Calculated properties

When a surface Rh atom (bonded to 9 Rh, and to Si of the adsorbate; 0.1 Å above the adsorbate-free surface's top heavy atom) beside reacted SiMe2Cl2 (split into C2H6ClSi (on Rh) and Cl (on Rh)) on bare Rh(111) (coverage 1.01 per nm²) is calculated with RPBE ΔSCF on r2SCAN+rVV10 geometries (remark: its lab check passed, but had no case like this; other products may be lower), the Rh 3d5/2 core-level binding energy relative to EF (calibrated against one experimental peak) is 307.06 eV and the ΔBE(Rh 3d5/2) vs. the substrate peak is -0.15 eV.